First-principles data

SnWS3Se (P3m1) by rev-vdW-DF2 -> mean atomic volume 21.3 Å^3/atom
BaAl2ZrO6 (R32) by MACE-MPA-0+D3(BJ) (machine-learned potential) -> mean atomic volume 11.0 Å^3/atom
ordered MgGe0.5Si0.5N2 (Pc), ε_[100] = +3.6%, uniaxial by GGA-PBEsol -> mean atomic volume 11.4 Å^3/atom
NaAgCl2 (sodium silver chloride) (P4/mmm) by SevenNet-0 (machine-learned potential) -> mean atomic volume 22.4 Å^3/atom